DFT results

tetragonal AuMn$_{3}$Ni$_{12}$ [No. 123] by DFT (r2SCAN) => largest atomic moment 3.57 μB, magnetisation 1.20 T, size of the spin polarisation at Fermi level 58 %, lead of parallel spins over the best other order 26 meV per magnetic atom
monoclinic Hg$_{3}$O$_{12}$Ru$_{4}$Sr [No. 12] by DFT (r2SCAN) => largest atomic moment 1.28 μB, magnetisation 0.00 T, size of the spin polarisation at Fermi level 0.00 %, lead of parallel spins over the best other order -199 meV per magnetic atom
hexagonal MgMnN$_{5}$W$_{3}$ [No. 186] by DFT (r2SCAN) => largest atomic moment 3.85 μB, magnetisation 0.00 T, size of the spin polarisation at Fermi level 0.00 %, lead of parallel spins over the best other order -168 meV per magnetic atom
triclinic Ba$_{5}$La$_{3}$Sb$_{6}$ [No. 1] by r²SCAN+rVV10 (remark: the magnetic order is undecided) => largest atomic moment 0.06 μB, magnetisation 0.01 T, size of the spin polarisation at Fermi level 2 %
tetragonal Au$_{2}$Co$_{3}$Ta$_{4}$ [No. 139] by DFT (r2SCAN) (remark: the magnetic order is undecided) => largest atomic moment 1.67 μB, magnetisation 0.48 T, size of the spin polarisation at Fermi level 1 %, lead of parallel spins over the best other order 0.0 meV per magnetic atom
orthorhombic Gd$_{3}$Mg$_{2}$NO$_{11}$Si$_{3}$ [No. 22] by DFT (r2SCAN) (remark: the magnetic order is undecided) => largest atomic moment 6.88 μB, magnetisation 0.18 T, lead of parallel spins over the best other order 0.0 meV per magnetic atom
rhombohedral GdPSi$_{62}$ [No. 160] by DFT (r2SCAN) (remark: the magnetic order is undecided) => largest atomic moment 7.02 μB, magnetisation 0.06 T, lead of parallel spins over the best other order -1 meV per magnetic atom
rhombohedral Al$_{3}$CoTi$_{2}$ [No. 166] by DFT (r2SCAN) => largest atomic moment 0.83 μB, magnetisation 0.36 T, size of the spin polarisation at Fermi level 13 %, lead of parallel spins over the best other order 10 meV per magnetic atom
CoSn3Br3 [P21/m] by r²SCAN+rVV10 (remark: the magnetic order is undecided) => largest atomic moment 0.81 μB, magnetisation 0.03 T, size of the spin polarisation at Fermi level 16 %, lead of parallel spins over the best other order 1 meV per magnetic atom
B20 FeSi by DFT (r2SCAN) (remark: the magnetic order is undecided) => largest atomic moment 1.50 μB, magnetisation 0.00 T, size of the spin polarisation at Fermi level 0.00 %, lead of parallel spins over the best other order -2 meV per magnetic atom; vs expt.: FeSi (phase not stated): saturation moment per atom = 0.1 μB (5 K, disordered alloy, per Fe atom, magnetisation measurements)
tetragonal FeN$_{2}$Ti [No. 129] by DFT (r2SCAN) => largest atomic moment 3.37 μB, magnetisation 0.00 T, size of the spin polarisation at Fermi level 0.00 %, lead of parallel spins over the best other order -70 meV per magnetic atom
tetragonal CoKO$_{2}$ [No. 129] by r²SCAN+U (remark: the magnetic order is undecided) => largest atomic moment 2.68 μB, magnetisation 0.00 T
monoclinic Ga$_{7}$O$_{28}$Si$_{8}$Tc [No. 3] by DFT (r2SCAN) (remark: the magnetic order is undecided) => largest atomic moment 1.21 μB, magnetisation 0.05 T, lead of parallel spins over the best other order 0.0 meV per magnetic atom
B24CeCo35GaY11 [Amm2, orthorhombic] by DFT (r2SCAN) (remark: the magnetic order is undecided) => largest atomic moment 0.72 μB, magnetisation 0.05 T, size of the spin polarisation at Fermi level 7 %
hexagonal O$_{4}$RbSc$_{15}$ [No. 187] by DFT (r2SCAN) (remark: the magnetic order is undecided) => largest atomic moment 0.48 μB, magnetisation 0.23 T, size of the spin polarisation at Fermi level 12 %, lead of parallel spins over the best other order 0.0 meV per magnetic atom
triclinic GaMo$_{7}$O$_{48}$PSi$_{15}$ [No. 1] by r²SCAN+U (remark: the magnetic order is undecided) => largest atomic moment 1.08 μB, magnetisation 0.14 T, lead of parallel spins over the best other order -4.9 meV per magnetic atom
hexagonal CrPPd [No. 189] by DFT-PBEsol => largest atomic moment 2.80 μB, magnetisation 0.86 T, size of the spin polarisation at Fermi level 51 %, lead of parallel spins over the best other order 50 meV per magnetic atom
alpha-Gd by DFT (r2SCAN) => largest atomic moment 7.59 μB, magnetisation 2.72 T, size of the spin polarisation at Fermi level 21 %, lead of parallel spins over the best other order 6 meV per magnetic atom; vs expt.: ordered moment = 6.44 μB (single crystal, for Gd, local 4f moment by spin density integration, below saturation at unstated measurement temperature, excludes conduction electron polarization, polarized neutron diffraction), saturation magnetisation = 2.589 T (0 K)
orthorhombic CsCuTe$_{3}$Ti [No. 63] by r²SCAN+rVV10 => largest atomic moment 0.22 μB, magnetisation 0.00 T, size of the spin polarisation at Fermi level 0.00 %, lead of parallel spins over the best other order -4 meV per magnetic atom
Ti4Ge3N8 [R-3m] by DFT (r2SCAN) (remark: the magnetic order is undecided) => largest atomic moment 0.08 μB, magnetisation 0.02 T, size of the spin polarisation at Fermi level 19 %, lead of parallel spins over the best other order 0.7 meV per magnetic atom
orthorhombic CaIr$_{2}$NaO$_{6}$ [No. 59] by DFT (r2SCAN) (remark: the magnetic order is undecided) => largest atomic moment 0.49 μB, magnetisation 0.25 T, size of the spin polarisation at Fermi level 28 %, lead of parallel spins over the best other order 0.0 meV per magnetic atom
trigonal Ag$_{2}$Al$_{4}$Ti$_{3}$ [No. 164] by DFT (r2SCAN) => largest atomic moment 0.77 μB, magnetisation 0.00 T, size of the spin polarisation at Fermi level 0.00 %, lead of parallel spins over the best other order -22 meV per magnetic atom
orthorhombic Ba$_{6}$HfMg$_{2}$MnMo$_{2}$O$_{18}$ [No. 71] by DFT (r2SCAN) => largest atomic moment 2.50 μB, magnetisation 0.00 T, lead of parallel spins over the best other order -3 meV per magnetic atom
Tm6C3Te2 [C2/m] by r²SCAN+rVV10 (remark: 4f moments left out; the magnetic order is undecided) => largest atomic moment 0.03 μB, magnetisation 0.05 T, size of the spin polarisation at Fermi level 27 %